Simulation summary

Calculations on a neutral Li interstitial in Rb2NaInF6 [Fm-3m] (30-atom cell, from the pure elements) with SevenNet-0 (machine-learned potential) (remark: doubtful) yield a formation enthalpy of -1.22 eV.
With HSE06, we obtain for orthorhombic EuCoO3 a maximum local spin moment of 5.961 μB.
Calculations on an iridium-for-cobalt substitution (8-fold site) in MnCo3Ga4 [P4/mmm] (1 in every 12 substituted) with PBEsol+DMFT yield a maximum dynamically screened moment of a d shell in the paramagnetic state of 2.758 μB and an instantaneous d-shell moment (maximum over sites) of 3.123 μB.
With optB86b-vdW, we obtain for Hf2Ti2N [Cmmm] (remark: doubtful: it includes the strain energy of another functional's geometry) an E_mix (ref. Ti4N and Hf4N, both Cmmm) of 13.47 meV per atom.
With PBEsol, we obtain for Ba4Li3AgHf2S10 [P1] a reciprocal of the direction-averaged inverse hole effective mass of 0.732 mₑ.
With HSE06, we obtain for a neutral selenium interstitial in Zr5Sb3Se [P63/mcm] (36-atom simulation cell) a DOS near EF (about ±0.4 eV) of 0.440 states/eV per atom.
Calculations on Hg2TeO4 [P2/c] with mBJ yield an electron effective mass m* of 0.31 mₑ.
With PBEsol, we obtain for LaSc2Al3 [P4/mmm] an elastic tensor component C33 of 98.90 GPa, an elastic tensor component C44 of 72.55 GPa and a Hill-averaged Poisson ratio of 0.264.